formula  symmetry  system  functional  remark  classical hole capture barrier at charge +3 from the configuration coordinate diagram [eV]  activation barrier for capture of a hole at charge +3, Marcus model [eV]
monoclinic HfO$_{2}$  P2$_{1}$/c, #14  Ta interstitial defect, net spin 1 μB at charge +4 and 0 μB at charge +3  DFT-r2SCAN  the spin is unsure; the host also self-traps holes; such barriers missed their lab check, and real ones can be far lower  0.83  0.89